cubic LaMg2Zn in #216 was studied in DFT (r2SCAN), where its colour CIELAB (L*) equals 83, its colour CIELAB (a*) equals -1, its colour CIELAB (b*) equals -5 and its colour CIELAB (C*) equals 5.
Mg2PdSn2 in C2/m was studied in DFT (r2SCAN), where its colour CIELAB (L*) equals 81, its colour CIELAB (a*) equals -1, its colour CIELAB (b*) equals -2 and its colour CIELAB (C*) equals 3.
monoclinic YMg9Zn3 in #12 was studied in DFT (r2SCAN), where its colour CIELAB (L*) equals 90, its colour CIELAB (a*) equals 0.00, its colour CIELAB (b*) equals 1 and its colour CIELAB (C*) equals 1.
Within DFT (r2SCAN), Y2Zn3In3 in Pmmm is found to have a colour CIELAB (L*) of 87, a colour CIELAB (a*) of -1, a colour CIELAB (b*) of 1 and a colour CIELAB (C*) of 1.
Within DFT (r2SCAN), monoclinic Sr4Au5Zn2 in #10 is found to have a colour CIELAB (L*) of 76, a colour CIELAB (a*) of 0.00, a colour CIELAB (b*) of 0.00 and a colour CIELAB (C*) of 1.
Within DFT (r2SCAN), Sr2Pd6CuSi in C2/m is found to have a colour CIELAB (L*) of 78, a colour CIELAB (a*) of 0.00, a colour CIELAB (b*) of 0.00 and a colour CIELAB (C*) of 0.00.
Within DFT (r2SCAN), orthorhombic Sc5Pd6Ga in #71 is found to have a colour CIELAB (L*) of 69, a colour CIELAB (a*) of 7, a colour CIELAB (b*) of 14 and a colour CIELAB (C*) of 16.
tetragonal V3WMn2 in #123 was studied in DFT (r2SCAN), where its colour CIELAB (L*) equals 79, its colour CIELAB (a*) equals 2, its colour CIELAB (b*) equals 3 and its colour CIELAB (C*) equals 3.
monoclinic Hf3NiSi3 in #12 was studied in DFT (r2SCAN), where its colour CIELAB (L*) equals 75, its colour CIELAB (a*) equals 0.00, its colour CIELAB (b*) equals 4 and its colour CIELAB (C*) equals 4.
rhombohedral Sr2RhIrZn6 in #166 was studied in DFT (r2SCAN), where its colour CIELAB (L*) equals 68, its colour CIELAB (a*) equals 2, its colour CIELAB (b*) equals -2 and its colour CIELAB (C*) equals 3.
Within DFT (r2SCAN), orthorhombic Au3Zn2 in #43 is found to have a colour CIELAB (L*) of 87, a colour CIELAB (a*) of -1, a colour CIELAB (b*) of 1 and a colour CIELAB (C*) of 1.
hexagonal Ni3Cu in #194 was studied in DFT (r2SCAN), where its colour CIELAB (L*) equals 85, its colour CIELAB (a*) equals -1, its colour CIELAB (b*) equals 4 and its colour CIELAB (C*) equals 4.